Simulation summary

Compound  System  Functional  Remark  Fermi level above the monoclinic HfO2 VBM at which charge states +1 and 0 have equal formation energy [eV]  Fermi level above the monoclinic HfO2 VBM at which charge states 0 and -1 have equal formation energy [eV]
near-interface V_O–F defect in the m-HfO2(001)/a-SiO2 stack  depth in a-SiO2 = 6.2 Å, relative to interface 1  TASK  one site in one model; a metastable level in HSE06; the same calculation in HSE06 missed its lab check  4.18  4.32